Calculated properties

The Ta–N complex (TaHf–NO) in monoclinic ZrHfO4 (Pc) (polar ortho. phase, Hf and Zr (001) planes stacked alternately, O site of coordination number 4, net charge 0, C1 defect symmetry) was studied in PBEsol at r²SCAN's lattice, where its N-Ta bond distance at the defect site equals 1.980 angstrom.
Within r²SCAN + transition-state theory with r²SCAN vibrations, a missing aluminum atom on the D022 Al3Hf(101) surface terminated by aluminum (without reconstruction, thermodynamically most stable termination) (remark: this method missed its lab check on pure metals' adatoms) is found to have a log₁₀(D_⊥ / cm² s⁻¹) of the defect at 300 °C, perpendicular to [010] of -8.7, a common logarithm of the surface mass-transport product δD (cm³/s) across [010] in stoichiometric material at 100 °C of -22.7, a common logarithm of the surface mass-transport product δD (cm³/s) across [010] in stoichiometric material at 300 °C of -18.1 and a common logarithm of the surface mass-transport product δD (cm³/s) across [010] in stoichiometric material at 400 °C of -16.8.
A Co dopant on a Ga site (CoGa) in rhombohedral GaInZnO4 (R3m) was studied in r²SCAN with HSE06 band edges (remark: not converged with the cell's size; less sure for a partly filled d or f shell; the host's gap may be too narrow; this method missed its lab check), where its (+2/+1) double donor level above the valence band equals 0.45 eV and its (+2/+1) double donor level below the conduction band equals 2.58 eV.
Within LAK on r²SCAN geometries, a Zn atom (bonded to 5 O; 3.91 Å from the defect) at an O vacancy holding one H (charge -1; as H on metal; the missing O was bonded to 3 In; nearest metals In at 1.7 Å, In at 2.1 Å, In at 2.3 Å, Ga at 3.0 Å and Zn at 3.1 Å) in amorphous oxide with a metal composition of In:Ga:Zn = 4:2:3 (remark: such values missed their lab check; a learned potential made the glass; it may ionize in a larger cell; metals trap two of the electrons, and in HSE06 such forms are almost never as stable as charge +1) is found to have a C_Q(⁶⁷Zn) of -16.1 MHz.
Within r²SCAN on HSE06 geometries, an Al dopant on a Ti site (AlTi) in tetragonal TiSrO3 (charge 0, spin 1/2, about C1 symmetry, nucleus: O with 2 Ti at 1.95 to 2.01 Å and 2 Sr at 2.64 to 2.65 Å, 2.72 Å from the atom with the most spin) (remark: this charge is never the stable one; some of the distortion may be the host's own) is found to have a ¹⁷O NQCC of -1.50 MHz and a Voronoi spin population of the atom of 0.081 electrons.
the gas-phase dissociation LaHEt2 → LaEt2 + H was studied in CCSD(T)//ωB97X-D3(BJ) (remark: not checked against measurements), where its bond cleavage energy at 0 K equals 2.97 eV.
An Ir dopant on a Hf site (IrHf) in monoclinic HfO2 (total magnetic moment 1 μB for q = 0 and 0 μB for q = -1) was studied in DFT (r2SCAN) (remark: the host also self-traps holes; from an extrapolated curve; such barriers missed their lab check, and real ones can be far lower), where its classical hole trapping barrier from configuration-coordinate potential energy curves, defect charge -1 before capture equals 0.53 eV.
Within HSE06 ΔSCF on r²SCAN geometries, an oxygen divacancy (VO–VO) in orthorhombic Si2N2O (Cmc21) (charge 0, atom: N with 3 Si at 1.74 to 1.76 Å, 2.6 Å from the defect) (remark: such values missed their lab check) is found to have a ΔE_B(N 1s) relative to the perfect crystal of -0.16 eV.